r2SCAN+rVV10 gives the (10-10) surface plane of Sc-Ta-W-Re compound Sc<sub>2</sub>Ta<sub>2</sub>W<sub>3</sub>Re<sub>2</sub> (space group P-3m1) a surface energy of 2.83 J/m².

r2SCAN+rVV10 gives CuAl<sub>5</sub>TeS<sub>7</sub> (space group P-3m1) a computed band gap of 1.61 eV.

r2SCAN meta-GGA gives the magnesium indium nitride Mg<sub>2</sub>InN (space group P6<sub>3</sub>/mmc) a density of 4.10 g/cm³, an energy above competing phases of 109 meV/atom, a cohesive energy of 3.16 eV/atom and a states at Fermi level of 0.24 per eV per atom.

RPBE predicts that the (10-10) surface plane of Li-Ni-Sn compound LiNi<sub>5</sub>Sn<sub>3</sub> (space group P6<sub>3</sub>22) has an adsorption energy of whole CO2 in RPBE of -0.19 eV.

r2SCAN meta-GGA gives the uranium tantalum carbide UTaC<sub>2</sub> (space group R-3m) a volume of 12.9 Å³ per atom.

HSE06 hybrid DFT predicts that Tl2MgB4O10 (space group P21/c) has a computed least direct gap of 2.91 eV.

r2SCAN meta-GGA gives the neodymium aluminum boride Nd<sub>2</sub>Al<sub>2</sub>B<sub>9</sub> (space group I4/mmm) a density of 4.68 g/cm³, an energy above competing phases of 40 meV/atom and a states at Fermi level of 0.16 per eV per atom.

r2SCAN+rVV10 gives La<sub>24</sub>MnPdCu<sub>22</sub>Bi<sub>32</sub> (space group I-4) a density of 9.48 g/cm³ and a cohesive energy of 4.30 eV/atom.

r2SCAN+rVV10 gives the (111) surface plane of europium ruthenium hydride Eu<sub>2</sub>RuH<sub>6</sub> (space group Fm-3m) a surface energy of 0.72 J/m².

r2SCAN meta-GGA gives GdAl23TiSi5O48 (space group Pm) a density of 3.81 g/cm³ and a cohesive energy of 6.42 eV/atom.

DFT (PBEsol) predicts that the (210) surface plane of barium iridium tantalum oxide Ba<sub>2</sub>IrTaO<sub>6</sub> (space group Fm-3m) has a work function of 3.11 eV.

r2SCAN meta-GGA gives Sr<sub>8</sub>Ca<sub>8</sub>Y<sub>7</sub>Ru<sub>8</sub>O<sub>45</sub>(BO<sub>3</sub>) (space group P1) (element: B) a mean screening shift of B 1s of 2.28 eV.

r2SCAN+rVV10 gives the (11-1) surface of VO2 (space group P21/c) a surface energy of 0.84 J/m².

r2SCAN+U predicts that the manganese iron titanium oxide MnFeTi<sub>2</sub>O<sub>6</sub> (space group P1) (face: (0 1 -1)) has an overpotential of oxygen evolution of 0.80 V, a free energy of the step from OH to O of 2.03 eV and a free energy of adsorbed OH of 0.89 eV.

r2SCAN meta-GGA predicts that the (221) surface of W3Al (space group Pm-3n) has a surface energy of 3.38 J/m².

r2SCAN+U gives W<sub>7</sub>PoO<sub>24</sub> (space group P-1) a volume of 13.1 Å³ per atom.

r2SCAN+rVV10 predicts that Ba6Sr3In2As6Te3 (space group Aem2) has a computed band gap of 1.03 eV.

r2SCAN meta-GGA predicts that the (001) surface plane of aluminum zirconium niobium nitride AlZr<sub>6</sub>Nb<sub>6</sub>N<sub>15</sub> (space group C2/m) has a work function of 4.77 eV.

HSE06 hybrid DFT predicts that Gd12Mg3Al10Si6O48 (space group P1) has a computed least direct gap of 4.92 eV.

HSE06 hybrid DFT predicts that AgIn(SO<sub>4</sub>)<sub>2</sub> (space group C2/m) has a computed least direct gap of 4.77 eV, a computed band gap with spin-orbit coupling of 4.43 eV, a density of 3.97 g/cm³ and an energy above competing phases of 0 meV/atom.

r2SCAN meta-GGA predicts that the (001) surface of Ti4BeGe5Sb2 (space group Amm2) (slab: large) has an adsorption energy of F by r2SCAN of -0.35 eV.

r2SCAN meta-GGA gives HfZrO4 (space group P21) a density of 7.92 g/cm³, an energy above competing phases of 0 meV/atom and a cohesive energy of 7.67 eV/atom.

an optimally tuned hybrid with spin-orbit coupling gives the thallium titanium oxide Tl<sub>2</sub>TiO<sub>3</sub> (space group Pnma) a computed band gap of 3.06 eV.

HSE06 hybrid DFT gives Sr<sub>10</sub>Ca<sub>2</sub>Al<sub>14</sub>O<sub>32</sub>Te (space group I-4) a computed band gap of 2.51 eV.